Computed values

Q: What does r2SCAN+rVV10 give for YPd6Ga intermetallic (space group P4/mmm, #123)?
A: The density of states within about 0.2 eV of the Fermi energy is 0.641 states/eV per atom.